Computed values

Calculations on PdRh$_2$Ga$_3$ [P4/mmm, tetragonal] with LDA yield a near-Fermi-level density of states (DOS, window half-width ≈ 0.2 eV) of 0.377 states/eV per atom.
Calculations on trigonal BaSi2 [P-3m1] with r2SCAN+SOC yield a near-Fermi-level density of states (DOS, window half-width ≈ 0.2 eV) of 0.284 states/eV per atom and a mean Fermi speed of 5.704 10⁵ m/s.
With MS0, we obtain for Cd4SnS5 [I4/mmm] (at 0.5 GPa) a near-Fermi-level density of states (DOS, window half-width ≈ 0.2 eV) of 0.086 states/eV per atom.
Calculations on MgLaCu$_2$Zn$_2$ [P-3m1, trigonal] with HSE06 yield a near-Fermi-level density of states (DOS, window half-width ≈ 0.2 eV) of 0.565 states/eV per atom.
With M06-SX, we obtain for CaNi$_2$Si [R-3m, rhombohedral] a near-Fermi-level density of states (DOS, window half-width ≈ 0.2 eV) of 0.345 states/eV per atom and a mean Fermi speed of 8.507 10⁵ m/s.
With BEEF-vdW, we obtain for HfZnAl$_2$ [I4/mmm, tetragonal] a near-Fermi-level density of states (DOS, window half-width ≈ 0.2 eV) of 0.666 states/eV per atom, a mean Fermi speed of 4.889 10⁵ m/s, an orientationally averaged unscreened plasma frequency of 5.384 eV, an unscreened plasma energy in the basal plane of 5.381 eV, an unscreened plasma frequency along c of 5.390 eV and an orientation-averaged ρλ product of 9.975 10⁻¹⁶ Ω m².
With r²SCAN, we obtain for WTi$_2$Ru$_5$ [Fmm2, orthorhombic] a near-Fermi-level density of states (DOS, window half-width ≈ 0.2 eV) of 0.950 states/eV per atom.
Calculations on MgCu$_3$B [Amm2, orthorhombic] with r²SCAN yield a near-Fermi-level density of states (DOS, window half-width ≈ 0.2 eV) of 0.346 states/eV per atom, an orientationally averaged unscreened plasma frequency of 6.442 eV and an orientation-averaged ρλ product of 9.588 10⁻¹⁶ Ω m².